cubic Pb₄B₆O₁₃ (space group No. 217) by HSE06 -> calculated least direct gap 4.13 eV, calculated band gap with spin-orbit coupling 3.69 eV, density 6.77 g/cm³, energy above competing phases 155 meV/atom
rhombohedral CsKSn₂O₃ (space group No. 166) by r2SCAN+rVV10 -> magnetic moment 0.00 μB/atom
MoS2 (space group P-6m2) by DD-r2SCANH with spin-orbit coupling -> calculated band gap 1.76 eV
tetragonal Hf₇Pd₈Sn₄Sb₄ (space group No. 119) by r2SCAN+rVV10 -> calculated band gap 0.61 eV
hexagonal LiInN (space group No. 187) by r2SCAN -> magnetic moment 0.00 μB/atom
4H-BaMnO3 (space group P63/mmc) by HSE06 -> calculated band gap 3.41 eV
rhombohedral Na₂Sr₃LaCuZn₄Si₅ (space group No. 160) by r2SCAN+rVV10 -> formation energy -0.43 eV/atom
monoclinic AgCdBeAlS₄ (space group No. 7) by r2SCAN+rVV10 -> volume 19.9 Å³/atom
monoclinic FeNiSi₂ (space group No. 4) by r2SCAN -> shear modulus 127 GPa, Young's modulus 315 GPa
Zr3GeO8 (space group I-42m), interstitial Cu by the study of a defect (r2SCAN, against HSE06's band edges) -> defect's formation energy in mid-gap, under the growth that favours it 3.24 eV, mid-gap cost of interstitial Cu from its element 3.24 eV
monoclinic Ni₆ZnGa₃ (space group No. 11), (102̄) slab by r2SCAN -> adsorption energy of H2O by r2SCAN -0.39 eV, adsorption energy of NH3 by r2SCAN -0.82 eV, adsorption energy of H2O less that of NH3 by r2SCAN 0.43 eV
orthorhombic Th₃Si₄ (space group No. 71) by r2SCAN -> magnetic moment 0.00 μB/atom
monoclinic Sc₂Se₂S (space group No. 12), (101̄) slab by r2SCAN -> surface energy 0.49 J/m2
Mg6RhSn10SbO30 (space group Cm) by HSE06 -> calculated band gap with spin-orbit coupling 2.38 eV, density 5.51 g/cm³, energy above competing phases 63 meV/atom
Li2Ni31O32 (space group R-3m) by r2SCAN+U -> volume 9.1 Å³/atom
orthorhombic MgCd₂TeSe₂ (space group No. 36) by r2SCAN+rVV10 -> formation energy -0.86 eV/atom
monoclinic Rb₄La₄Ta₆ReSbO₂₈ (space group No. 8) by r2SCANh -> magnetic moment 0.00 μB/atom
rhombohedral In₂Ti₄N₃ (space group No. 166), (0001) slab by r2SCAN -> surface energy 0.72 J/m2
trigonal LaAlGeTe (space group No. 164), (0001) slab by r2SCAN+rVV10 -> surface energy 0.15 J/m2
cubic AgBiS₂ (space group No. 227) by an optimally tuned hybrid (PBE-based) -> tuned share of exact exchange at short range 19.0 %, spread of the Wannier function that it's tuned on 3.61 Å²
monoclinic Na₄PtHf₄N₆ (space group No. 10) by HSE06 -> calculated band gap 0.00 eV
orthorhombic MnFe₅Co₆ (space group No. 71) by r2SCAN -> spin polarisation of the current, negative for the minority spin 89 %, lowest plasma frequency of any direction 5.55 eV, highest plasma frequency of any direction 5.80 eV, resistivity times mean free path 14.3 10⁻¹⁶ Ω m², resistivity times mean free path, along the best axis 14.0 10⁻¹⁶ Ω m², resistivity times mean free path, along the worst axis 14.7 10⁻¹⁶ Ω m²
monoclinic Ac₂MgSiN₄ (space group No. 11) by r2SCAN+rVV10 -> volume 14.8 Å³/atom
orthorhombic HoCoGe₂ (space group No. 63) by r2SCAN -> formation energy -0.61 eV/atom
hexagonal RaSnO₃ (space group No. 194) by r2SCAN -> bulk modulus 132 GPa
orthorhombic In₂O₃ (space group No. 62) by HSE06 -> calculated band gap 1.68 eV [experimental value: In2O3 (Ia-3): optical gap 3.75 eV (direct, undoped)]
tetragonal ordered NaIn₀.₅Ga₀.₅Te₂ (space group No. 82) by HSE06+D3 -> calculated least direct gap 2.29 eV, density 4.67 g/cm³
Mg3Ni2 (space group P42/mnm), (111) surface, no spin by r2SCAN -> surface energy 1.23 J/m2
hexagonal Ti₄Ta₂Sn₃C₄ (space group No. 187) by r2SCAN -> bulk modulus 158 GPa
Zn3InGaO6 (space group R3m) by r2SCAN -> formation energy -1.79 eV/atom
KSbS2 (space group P2/c) by PBEsol -> volume 25.7 Å³/atom
SrMgCdP2 (space group P21/c), (100) surface by r2SCAN -> surface energy 0.67 J/m2